Calculated properties

With LAK on r2SCAN geometries, we obtain for an O atom (bonded to 1 In and 2 Ga; 2.65 Å from the defect) at an O vacancy holding two H (charge +2; as one H on metal and a hydroxyl; the missing O was bonded to 2 In and 1 Zn; nearest metals In at 2.1 Å, Zn at 2.1 Å, In at 2.2 Å, Ga at 2.9 Å and Zn at 3.4 Å) in a-InGaZnO4 (cooling rate 3 K/ps) (remark: such values missed their lab check; a learned potential made the glass) a ¹⁷O QCC (C_Q) of 4.16 MHz.